Calculated properties

- wurtzite ZnO (P63mc), Sn on Zn's site next to Sn on Zn's site: HSE06 (remark: Sn_Zn–Sn_Zn(+4) may not be converged) pairing energy for Sn$_{\mathrm{Zn}}$ (q = +2) + Sn$_{\mathrm{Zn}}$ (q = +2) -> (Sn$_{\mathrm{Zn}}$-Sn$_{\mathrm{Zn}}$) (q = +4) (positive if bound) -1.47 eV